Computed values

Calculations on F migration by the interstitial mechanism in Ta2C [P-3m1] (at the highest saddle for diffusion in three dimensions, F next to 4 Ta and 1 C, host C displaced off the lattice sites) with r2SCAN yield a F vibrational energy ħω (lowest of three modes, frozen host lattice) of 58 meV, an energy quantum of the second-highest of the three localised fluorine vibrations with the host held fixed of 67 meV and a highest F vibrational frequency ħω in the rigid-lattice approximation of 75 meV.